Calculated properties

crystal	system	theory	remark	result
fluorinated α-Al2O3(0001), with 5.1 terminal F and 5.1 bridging F per nm²	etch step *AlF2 + *O + HF(g) + HF(g) → *AlF2-F + *O-H + HF(g) (HF splitting its H-F bond over AlF2 and O, with a second HF as the proton's relay), 1.37 nm² cell	rev-vdW-DF2//r²SCAN+rVV10	not checked against measurements; a barrierless path may exist; a higher saddle may lie on the way; the molecule first splits at other atoms; the product isn't quite the equation's; the saddle covers only a later part of the step; the saddle covers only part of the step	ΔE‡_rev (from an intermediate) 0.27 eV
a-SiO₂ with 2.1 OSiMe3/nm² and 2.1 OH/nm²	etch step (*O)3Si(OH) + HF(g) + H2O(g) → (*O)2SiF(OH) + *OH + H2O(g) (HF breaking the Si-O back bond, with H2O as the proton's relay), initial coordination shell of the reacting Si: 4 O at 1.60, 1.61, 1.62 and 1.65 Å, scissile bond 1.61 Å, supercell area 1.45 nm²	HSE06-D3(BJ)//r²SCAN+rVV10 with a CCSD(T) cluster correction	r2SCAN+rVV10 missed its lab check on barriers; a higher saddle may lie on the way; a lower path may exist; one patch of a glass that a learned potential made; one site of one small amorphous model; the product is barely a minimum	activation energy of the reverse reaction starting from the adsorbed products 0.06 eV
(111) surface of silicon with every outermost atom terminated by a single hydrogen atom	etch step (*Si)3SiH + Br(g) → (*Si)3Si• + HBr(g) (Br• taking H), A_cell = 1.15 nm²	RPBE//r²SCAN+rVV10	r2SCAN+rVV10 missed its lab check on barriers; a barrierless path may exist; semilocal DFT tends to lower or remove radicals' barriers; the product is barely a minimum; the saddle may be that of another motion	activation energy of the reverse reaction starting from the adsorbed products 0.00 eV; largest forward energy span between any two states of the reaction profile, including desorption 0.08 eV
β-Si₃N₄(0001) surface with 6.0 NH₂/nm² and 6.0 NH/nm²	reaction N-ZrCl3* + NH3 → N-ZrCl2(NH2)* + HCl (co-reactant's ligand exchange; following N-H* + ZrCl4 → N-ZrCl3* + HCl; the grafted Zr is bonded to one N and three NH2 of the surface), in-plane supercell area 1.50 nm²	ωB97M-V//r²SCAN+rVV10	r2SCAN+rVV10 missed its lab check on barriers; the saddle may be that of another motion	Ea,rev (largest minimum-to-saddle rise) 1.07 eV